Simulation summary

When Zn2PbO4 in Fd-3m is calculated with GGA-PBEsol, the polycrystalline longitudinal elastic wave velocity vl is 5.051 km s⁻¹, the aggregate shear-wave velocity VS is 2.181 km s⁻¹ and the Debye temperature from elastic constants is 319.2 K.
We ran r2SCAN+D3(BJ) on TiVTaS6 in P3m1 and found that its heat of formation is -1.3 eV atom⁻¹.
When ordered Cd0.4Hg0.2Zn0.4S in #160 is calculated with r²SCAN (remark: without LO-TO splitting), the top zone-centre optical mode is 333 cm^-1.
We ran DD-r2SCANH on TlCdInCl6 in P312 (on the lattice of TlHgInCl6) and found that its calculated bandgap energy is 6.1 eV.